DFT results

Crystal  Symmetry  Case  Method  Result
ZrBe4C3  R-3m  -  r2SCAN meta-GGA  bulk modulus 212 GPa
ZnSb2  P43212  -  r2SCAN meta-GGA  V/N 27.4 Å^3/atom
Rb4Cu2HgO4  Pbam  -  r²SCAN+U  magnetic moment per atom 0.00 Bohr magnetons per atom
RuAsTe  P21/c  -  r2SCAN meta-GGA  V/N 19.9 Å^3/atom
CuBe7Al  I41md  spin-orbit: if heavy  phonons alone in r²SCAN, at 300 K  intrinsic (phonon-limited) resistivity ρ at 300 K 10.82 μΩ·cm; electron λ_mfp (300 K, r2SCAN, any SOC correction applied) 20.3 nm
MgMo2O6  P42/mnm  -  HSE06 hybrid DFT  calculated band gap Eg 2.26 eV
Mo5Ru  P-3m1  (01-12) surface  r²SCAN+rVV10  specific surface energy 3.36 J m-2
half-Heusler NbCoSb  -  -  r2SCAN meta-GGA  formation energy from the elements -0.20 eV atom⁻¹